compound	case	functional	remark	result
α-cristobalite SiO$_2$(101) terminated by 4.9 non-geminal single silanol groups per nm²	reaction Hf-O-H* + Hf(NMe2)4 → Hf-O-Hf(NMe2)3* + HNMe2 (next cycle's ligand exchange; following O-H* + HfCl4 → O-HfCl3* + HCl and then O-HfCl3* + H2O → O-HfCl2(OH)* + HCl and then O-HfCl2(OH)* + H2O → O-HfCl(OH)2* + HCl and then O-HfCl(OH)2* + H2O → O-Hf(OH)3* + HCl; the grafted Hf is bonded to one O and one OH of the surface), 1.63 nm² simulation cell	r2SCAN+rVV10	other bonds change too	ZPE shift of the forward reaction barrier, from the adsorbed state -0.10 eV; ZPE contribution to the saddle-point energy relative to the separated reactants -0.04 eV; ZPE(separated products) − ZPE(separated reactants) 0.02 eV
otherwise bare Si(001)-2×1 surface with rebonded SB-type steps	reaction CH3* + H* → CH4(g) (recombinative desorption) at two neighbouring rebonded atoms at a step's foot (Si-CH3 and Si-H), 4.73 nm² simulation cell	r2SCAN+rVV10	a structure isn't fully relaxed; its electronic state is in doubt; the steps were kept buckled, though a level form with spins is lower in some methods	E$_{ZPE}$(TS) − E$_{ZPE}$(initial state) -0.12 eV
clean Si(001)-2×1, with its top three layers of Ge	reaction SiHCl3(g) → SiHCl2* + Cl* (dissociative adsorption; the two halves go to the two atoms of one dimer) at whichever two nearby dimer atoms give the lowest path (bare Ge and bare Ge), 2.36 nm² cell	r2SCAN+rVV10	-	ZPE shift of the forward reaction barrier, from the adsorbed state -0.02 eV; ZPE contribution to the saddle-point energy relative to the separated reactants -0.01 eV; zero-point energy correction to the adsorption energy before reaction 0.01 eV; change in zero-point energy from the separated reactants to the product 0.01 eV
stepped 4H-SiC(000$\bar{1}$) surface with bilayer steps, H-terminated except at the reaction site	reaction SiH3CH3(g) → SiH2CH3* + H* (dissociative adsorption; SiH2CH3 goes to the C atom and H to the Si atom) at an atom of a step's edge and a top atom bonded to it (bare Si and bare C), 2.62 nm² simulation cell	r2SCAN+rVV10	-	ZPE shift of the forward reaction barrier, from the adsorbed state 0.01 eV; ZPE contribution to the saddle-point energy relative to the separated reactants 0.05 eV; zero-point energy correction to the adsorption energy before reaction 0.04 eV; change in zero-point energy from the separated reactants to the product 0.10 eV
Ge(111) whose outermost Ge atoms each hold one H	reaction Ge-H* + SiMe3(NMe2) → Ge-SiMe3* + HNMe2 (ligand exchange on a hydrogen-ended surface), 1.25 nm² simulation cell	r2SCAN+rVV10	-	ZPE shift of the forward reaction barrier, from the adsorbed state 0.12 eV; ZPE contribution to the saddle-point energy relative to the separated reactants 0.12 eV; zero-point energy correction to the adsorption energy before reaction 0.00 eV; ZPE(separated products) − ZPE(separated reactants) 0.12 eV
β-Si$_3$N$_4$(0001) slab capped with 6.0 NH$_2$/nm² and 6.0 NH/nm²	etch step (*N)2(*NH)Si(OH) + HF(g) + H2O(g) → (*N)2SiF(OH)···*NH2 + H2O(g) (HF adding across the Si-N back bond (to *NH), with H2O as the proton's relay), lateral cell size: 1.50 nm²	r2SCAN+rVV10	-	zero-point energy term ΔZPE in the reaction barrier from the adsorbed state -0.12 eV; vibrational zero-point correction to the saddle-point energy relative to the infinitely separated reactants 0.07 eV; zero-point correction ΔE$_{ZPE}$ to the adsorption energy of the co-adsorbed reactant pair 0.19 eV; ΔE$_{ZPE}$ (separated reactants → separated products) 0.12 eV